First-principles data

| compound | space group | case | theory | result | observed |
|---|---|---|---|---|---|
| Cu2CdSnTe2S2(001) | No. 42 | - | the study of adsorption in HSE06+D4 (starting from r²SCAN+rVV10's structures) | adsorption energy of S by HSE06+D4 0.89 eV | - |
| RbCuPdSe5 | No. 11 | neutral Se vacancy defect (VSe), Se-rich | r²SCAN | formation energy 0.35 eV | - |
| MgC2S2O6F6 | No. 148 | - | HSE06 | computed least direct gap 9.03 eV | - |
| tetragonal Sr2ZnMoO6 | - | - | r²SCAN | density 5.79 g/cm³; energy above competing phases 3 meV/atom; cohesive energy 5.37 eV/atom | - |
| Gd2Hf2O7 | Fd-3m | - | r²SCAN+rVV10 | magnetic moment 0.00 μB/atom | - |
| Pt7Sn8OsS8 | No. 1 | - | r²SCAN | volume 19.5 Å³/atom | - |
| BiMoO4 | No. 2 | - | r²SCAN | share of the equilibrium shape on its main form of face 28 % | - |
| α-Hg | No. 166 | NSP calculation | r²SCAN+rVV10 | computed band gap 0.00 eV | Hg (solid, R-3m): band gap 0 eV (a metal, no gap) |
| CaNi2Si3 | No. 139 | - | r²SCAN | mean energy of a set of vacancies 1.65 eV | - |
| D019 Co3Pt(20-21) | No. 194 | - | r²SCAN | surface energy 2.33 J/m2 | - |
| Ag2Pt3IrSe8 | No. 166 | - | r²SCAN+rVV10 | volume 21.7 Å³/atom | - |
| BiScO4(021) | No. 15 | - | r²SCAN | surface energy 0.90 J/m2 | - |